Computed values

Co$_3$Se$_8$ (R-3) by r2SCAN meta-GGA -> ρ$_{calc}$ 6.73 g/cm³, formation energy with respect to competing phases 11 meV per atom, cohesive energy E$_c$ 3.39 eV per atom, DOS at the Fermi level 0.14 per eV per atom
AcPd$_2$Cd$_2$ (I4/mmm) by r2SCAN meta-GGA -> ρ$_{calc}$ 9.62 g/cm³, formation energy with respect to competing phases 0 meV per atom, cohesive energy E$_c$ 3.40 eV per atom, DOS at the Fermi level 0.44 per eV per atom
GaGe$_{14}$VO$_{32}$ (Cmmm) by r2SCAN+rVV10 -> ρ$_{calc}$ 6.13 g/cm³, formation energy with respect to competing phases 12 meV per atom, cohesive energy E$_c$ 5.20 eV per atom
CaNi$_4$Zn$_2$ (P4$_2$/mnm) by DFT (PBE) -> ρ$_{calc}$ 6.68 g/cm³, formation energy with respect to competing phases 41 meV per atom, cohesive energy E$_c$ 3.50 eV per atom, DOS at the Fermi level 0.64 per eV per atom
Rh2Ir2Pt (C2/m) by r2SCAN meta-GGA -> ρ$_{calc}$ 18.37 g/cm³, cohesive energy E$_c$ 6.16 eV per atom, DOS at the Fermi level 1.148 per eV per atom
KScTe$_2$ (R-3m) by r2SCAN+rVV10 -> ρ$_{calc}$ 4.41 g/cm³, formation energy with respect to competing phases -85 meV per atom, cohesive energy E$_c$ 4.02 eV per atom
SrSi$_4$O$_9$ (P-6c2) by DFT (PBEsol) -> ρ$_{calc}$ 3.42 g/cm³
hexagonal PrIr₃B₂ (P6/mmm) by r2SCAN meta-GGA -> ρ$_{calc}$ 14.85 g/cm³, formation energy with respect to competing phases 37 meV per atom, DOS at the Fermi level 0.40 per eV per atom
Ca$_3$IrC (Immm) by r2SCAN+rVV10 -> ρ$_{calc}$ 3.77 g/cm³, cohesive energy E$_c$ 4.61 eV per atom, DOS at the Fermi level 0.673 per eV per atom
AcRuSi$_3$ (I4mm) by r2SCAN meta-GGA -> ρ$_{calc}$ 7.19 g/cm³, formation energy with respect to competing phases 23 meV per atom, cohesive energy E$_c$ 5.41 eV per atom, DOS at the Fermi level 0.38 per eV per atom
chalcopyrite ZnSiSb$_2$ by r2SCAN meta-GGA -> ρ$_{calc}$ 5.10 g/cm³, formation energy with respect to competing phases 45 meV per atom, cohesive energy E$_c$ 2.84 eV per atom
LaYO2Br2 (P4mm) by r2SCAN meta-GGA -> ρ$_{calc}$ 5.28 g/cm³, formation energy with respect to competing phases 26 meV per atom, cohesive energy E$_c$ 5.97 eV per atom
Ba2AlTaO6 (Fm-3m) by r2SCAN meta-GGA -> ρ$_{calc}$ 7.58 g/cm³, formation energy with respect to competing phases 0 meV per atom, cohesive energy E$_c$ 6.57 eV per atom
NaBa$_3$Nd$_8$Pd$_4$O$_{20}$ (I4) by r2SCAN meta-GGA -> ρ$_{calc}$ 7.19 g/cm³, formation energy with respect to competing phases 37 meV per atom, DOS at the Fermi level 0.46 per eV per atom
LaPtH (Cmcm) by r2SCAN+rVV10 -> ρ$_{calc}$ 10.64 g/cm³, formation energy with respect to competing phases 35 meV per atom, cohesive energy E$_c$ 5.16 eV per atom, DOS at the Fermi level 0.12 per eV per atom
NaCaSb$_3$O$_9$ (R-3) by r2SCAN meta-GGA -> ρ$_{calc}$ 5.13 g/cm³, formation energy with respect to competing phases 2 meV per atom, cohesive energy E$_c$ 4.56 eV per atom
β-boron trioxide (Cmc2$_1$) by r2SCAN meta-GGA -> ρ$_{calc}$ 3.10 g/cm³, formation energy with respect to competing phases 24 meV per atom, cohesive energy E$_c$ 6.66 eV per atom [measured: density = 3.11 g/cm³ (B2O3-II); B2O3 (phase not stated): cohesive energy = 3145.7 kJ/mol (298.15 K, enthalpy of atomisation at 298 K)]
Ba2IrPtGa2 (P21) by r2SCAN+rVV10 -> ρ$_{calc}$ 8.46 g/cm³, formation energy with respect to competing phases 17 meV per atom, cohesive energy E$_c$ 4.74 eV per atom, DOS at the Fermi level 0.52 per eV per atom
K$_2$Zn$_3$O$_4$ (C2/c) by r2SCAN+rVV10 -> ρ$_{calc}$ 4.39 g/cm³, formation energy with respect to competing phases -14 meV per atom, cohesive energy E$_c$ 3.65 eV per atom
Y$_3$Sn (Pm-3m) by DFT (PBE) -> ρ$_{calc}$ 5.67 g/cm³, cohesive energy E$_c$ 4.35 eV per atom, DOS at the Fermi level 1.50 per eV per atom
Sr$_4$PNI$_2$ (P2/m) by r2SCAN meta-GGA -> ρ$_{calc}$ 4.35 g/cm³, formation energy with respect to competing phases 48 meV per atom, cohesive energy E$_c$ 3.68 eV per atom
tetragonal RbNdTe₄ (P4/nbm) by r2SCAN+rVV10 -> ρ$_{calc}$ 5.65 g/cm³, formation energy with respect to competing phases -1 meV per atom
ilmenite-type ZnMnO$_3$ by r2SCAN+U -> ρ$_{calc}$ 5.72 g/cm³, formation energy with respect to competing phases 8 meV per atom
CsCu$_2$Br$_3$ (Cmcm) by r2SCAN+rVV10 -> ρ$_{calc}$ 4.95 g/cm³, formation energy with respect to competing phases 1 meV per atom, cohesive energy E$_c$ 3.18 eV per atom